Computed values

Calculations on PbGe [#12] (at 2 GPa) with DFT (PBEsol) (remark: without LO-TO splitting) yield a maximum zone-center phonon frequency (no LO-TO splitting) of 260 cm⁻¹.
Calculations on Ta3Nb3Pt2 [R32] with DFT (PBEsol) (remark: without LO-TO splitting) yield a maximum zone-center phonon frequency (no LO-TO splitting) of 264 cm⁻¹.
With r2SCAN meta-GGA, we obtain for ZrMo2SiC4 [#156] (+1% biaxial strain in the (10-10) plane) (remark: without LO-TO splitting) a maximum zone-center phonon frequency (no LO-TO splitting) of 749 cm⁻¹.
With MACE-MPA-0 (machine-learned potential), we obtain for NbMoN [#129] (+2% biaxial strain in the (001) plane) (remark: without LO-TO splitting) a maximum zone-center phonon frequency (no LO-TO splitting) of 471 cm⁻¹.
Calculations on Ti2VSi3 [#38] (+1.6% biaxial strain in the (100) plane, other dimensions held) with PET-OMat-S (machine-learned potential) (remark: without LO-TO splitting) yield a maximum zone-center phonon frequency (no LO-TO splitting) of 374 cm⁻¹.
Calculations on ordered V3Mo0.5W1.5 [#38] (on the lattice of Nb6MoW3) with r2SCAN meta-GGA (remark: without LO-TO splitting) yield a maximum zone-center phonon frequency (no LO-TO splitting) of 227 cm⁻¹.
With SevenNet-0 (machine-learned potential), we obtain for CoRuAu2 [I-4m2] (remark: doubtful: it relaxed to a cell whose proportions differ from the given one's by over 8%; without LO-TO splitting) a maximum zone-center phonon frequency (no LO-TO splitting) of 158 cm⁻¹.
Calculations on Ga2PbBr6 [R3] with DFT-LDA (remark: without LO-TO splitting) yield a maximum zone-center phonon frequency (no LO-TO splitting) of 316 cm⁻¹.
Calculations on Sr2RuBO6 [Fm-3m] with r2SCAN meta-GGA (remark: not the ground state; without LO-TO splitting) yield a maximum zone-center phonon frequency (no LO-TO splitting) of 754 cm⁻¹.
Calculations on TiCdGa2 [#123] with PET-OMat-S (machine-learned potential) (remark: without LO-TO splitting) yield a maximum zone-center phonon frequency (no LO-TO splitting) of 226 cm⁻¹.
With r2SCAN meta-GGA, we obtain for MgTiN2 [I41/amd] (on the lattice of MgTaN2) (remark: without LO-TO splitting) a maximum zone-center phonon frequency (no LO-TO splitting) of 573 cm⁻¹.
Calculations on Sr2LaNbO6 [#225] with r²SCAN+D3(BJ)-ATM (remark: without LO-TO splitting) yield a maximum zone-center phonon frequency (no LO-TO splitting) of 850 cm⁻¹.
Calculations on YZr2Ni2 [#139] with MACE-MPA-0 (machine-learned potential) (remark: doubtful: it relaxed to a cell whose proportions differ from the given one's by over 8%; without LO-TO splitting) yield a maximum zone-center phonon frequency (no LO-TO splitting) of 220 cm⁻¹.
Calculations on RbLi2BiBr3Cl3 [#1] with r2SCAN meta-GGA (remark: without LO-TO splitting) yield a maximum zone-center phonon frequency (no LO-TO splitting) of 278 cm⁻¹.
With PET-OMat-S (machine-learned potential), we obtain for NbCo3Si4 [#146] (remark: without LO-TO splitting) a maximum zone-center phonon frequency (no LO-TO splitting) of 425 cm⁻¹.
With r2SCAN meta-GGA, we obtain for In3Al3P2Sb4 [#156] (at 1.5 GPa) (remark: without LO-TO splitting) a maximum zone-center phonon frequency (no LO-TO splitting) of 428 cm⁻¹.
Calculations on ordered Sn0.6Si0.4 [#44] with GFN1-xTB (tight binding) (remark: without LO-TO splitting) yield a maximum zone-center phonon frequency (no LO-TO splitting) of 426 cm⁻¹.
With SevenNet-0 (machine-learned potential), we obtain for CsRb3K2As2 [P3m1] (remark: without LO-TO splitting) a maximum zone-center phonon frequency (no LO-TO splitting) of 99 cm⁻¹.
Calculations on Pt5Au [#123] (at 5 GPa) with PET-OMAD-S (machine-learned potential) (remark: without LO-TO splitting) yield a maximum zone-center phonon frequency (no LO-TO splitting) of 200 cm⁻¹.
With r2SCAN meta-GGA, we obtain for SrNb2S6 [#12] (remark: without LO-TO splitting) a maximum zone-center phonon frequency (no LO-TO splitting) of 448 cm⁻¹.
With PET-OMAD-S (machine-learned potential), we obtain for A15 Nb3Te (remark: without LO-TO splitting) a maximum zone-center phonon frequency (no LO-TO splitting) of 246 cm⁻¹.
Calculations on ordered Cu2HgSi0.5Ge0.5S4 [#6] (-0.5% uniaxial strain along [100]) with HSE06 hybrid DFT (remark: without LO-TO splitting) yield a maximum zone-center phonon frequency (no LO-TO splitting) of 517 cm⁻¹.
Calculations on WPtCd [#129] with HSE06 hybrid DFT (remark: without LO-TO splitting) yield a maximum zone-center phonon frequency (no LO-TO splitting) of 225 cm⁻¹.
With HISS+SOC, we obtain for SrSnP2O8 [P-3] (remark: without LO-TO splitting) a maximum zone-center phonon frequency (no LO-TO splitting) of 1253 cm⁻¹.
With HSE06 hybrid DFT, we obtain for Fr2CsAgF6 [#225] (remark: doubtful: the run may have ended in a false, metastable or unconverged electronic or spin state; without LO-TO splitting) a maximum zone-center phonon frequency (no LO-TO splitting) of 364 cm⁻¹.
Calculations on M-type LuTaO4 [C2/c] (-1.5% uniaxial strain along [001]) with DFT (PBEsol) (remark: without LO-TO splitting) yield a maximum zone-center phonon frequency (no LO-TO splitting) of 816 cm⁻¹.
Calculations on Ga5AlN2P4 [P3m1] (on the lattice of Ga5AlN2As4) with DFT (PBEsol) (remark: without LO-TO splitting) yield a maximum zone-center phonon frequency (no LO-TO splitting) of 569 cm⁻¹.
Calculations on In3AlN3Sb [#156] (on the lattice of In3AlN3As) with HSE06 hybrid DFT (remark: without LO-TO splitting) yield a maximum zone-center phonon frequency (no LO-TO splitting) of 753 cm⁻¹.
With BEEF-vdW, we obtain for ordered In0.6Ga0.4As0.8Sb0.2 [#160] (remark: without LO-TO splitting) a maximum zone-center phonon frequency (no LO-TO splitting) of 239 cm⁻¹.
With r2SCAN meta-GGA, we obtain for SnZn4S5 [#44] (remark: without LO-TO splitting) a maximum zone-center phonon frequency (no LO-TO splitting) of 331 cm⁻¹.
Calculations on ordered Ba0.5Sr0.5O2 [#65] with DFT-LDA (remark: without LO-TO splitting) yield a maximum zone-center phonon frequency (no LO-TO splitting) of 957 cm⁻¹.
With DFT (PBEsol), we obtain for hexagonal Ni3Sn (+1.6% biaxial strain in the (10-10) plane, other dimensions held) (remark: without LO-TO splitting) a maximum zone-center phonon frequency (no LO-TO splitting) of 252 cm⁻¹.